{"compound": "SrAlF6", "space_group": "R-3m", "method": "r²SCAN", "plasma frequency [eV]": 1.12, "rms Fermi velocity [×10⁵ m/s]": 1.06, "resistivity times mean free path [×10⁻¹⁶ Ω m²]": 51.6, "lowest plasma frequency [eV]": 0.51, "highest plasma frequency [eV]": 1.33, "resistivity times mean free path along best axis [×10⁻¹⁶ Ω m²]": 38.7}
{"compound": "Ba4Ga3Ge", "space_group": "Pmm2", "method": "r²SCAN", "log moment slope with log volume": 0.69, "hydrostatic bulk modulus [GPa]": 23.8}
{"compound": "MgAg9In2", "space_group": "P4/mmm", "method": "r²SCAN", "remark": "metallic, and in good metals electrons carry most of the heat", "bulk over shear modulus": 3.69, "longitudinal sound speed [km/s]": 3.64, "transverse sound speed [km/s]": 1.62, "mean sound speed [km/s]": 1.83, "Debye temperature [K]": 208, "minimum lattice thermal conductivity [W/(m K)]": 0.56}
{"compound": "Ti4BCl6", "space_group": "P-42_1m", "method": "r2SCAN+U", "distance to the next valence band of its spin [eV]": 0.00}
{"compound": "Ni3In", "space_group": "I4/mmm", "method": "r²SCAN", "unscreened plasma energy of free electrons [eV]": 3.48, "lowest plasmon [eV]": 13.20, "plasmonic quality −ε1/ε2 at 633 nm": 0.66, "sunlight absorbed by an opaque piece [%]": 35, "daylight through a 10 nm film [%]": 31, "mean interband ε2 from 800 to 2500 nm": 51}
{"compound": "Ta4FeAl", "space_group": "P4/mcc", "method": "r²SCAN", "mean Bader charge (Ta) [e]": 0.47, "mean Bader charge (Fe) [e]": -1.32}
{"compound": "Sc6CoIr5", "space_group": "Cmmm", "method": "r²SCAN", "plasma frequency [eV]": 3.44, "rms Fermi velocity [×10⁵ m/s]": 6.22, "resistivity times mean free path [×10⁻¹⁶ Ω m²]": 27.8, "lowest plasma frequency [eV]": 3.39, "highest plasma frequency [eV]": 3.52, "resistivity times mean free path along best axis [×10⁻¹⁶ Ω m²]": 26.9}
{"compound": "Ag4In", "space_group": "I4/m", "method": "r²SCAN", "interband ε2 (3 eV)": 5.7, "interband ε2 (5 eV)": 2.9}